Mn adatom on bare RuAl(110), unreacted with the surface; r2SCAN+rVV10 (remark: this method missed its lab check; the program warned about an electronic state; the slab's magnetism may be an artefact); atomic binding energy to the surface, referenced to the atom in vacuum (positive if bound) 3.49 eV
single Re adatom on bare rutile TiO2(110), unreacted with the surface; HSE06+D3(BJ)//r2SCAN+rVV10 (remark: the same calculation in r2SCAN+rVV10 missed its lab check; rests on an intact structure that is metastable against reacting with the surface; the program warned about an electronic state; depends on the slab's thickness); atomic binding energy to the surface, referenced to the atom in vacuum (positive if bound) 1.87 eV
lone Nb adatom on the CH3-terminated Si(111) surface, one CH3 per top-layer Si atom, unreacted with the surface; HSE06+D3(BJ)//r2SCAN+rVV10 (remark: the same calculation in r2SCAN+rVV10 missed its lab check; an atom lies within the surface); atomic binding energy to the surface, referenced to the atom in vacuum (positive if bound) 2.97 eV
single Ti adatom on the Rh(111) surface, unreacted with the surface; GGA-PBEsol (remark: the same calculation in r2SCAN+rVV10 missed its lab check); atomic binding energy to the surface, referenced to the atom in vacuum (positive if bound) 7.09 eV